Computed values

Calculations on MnSiO3 (space group C2/c) with HSE06 (on a learned potential's structures, which DFT didn't relax again where its forces were small, with any size correction from that potential's own relaxations, and in HSE06's lattice) (remark: here with no correction for the supercell's size) yield an E$_{m}$ (Cu_i, lowest-barrier path, HSE06) of 0.444 eV. Calculations on Ca2AlTaO6 (space group P21/c) with HSE06 (on a learned potential's structures, which DFT didn't relax again where its forces were small, with any size correction from that potential's own relaxations, and in HSE06's lattice) yield an E$_{m}$ (Cu_i, lowest-barrier path, HSE06) of 0.809 eV.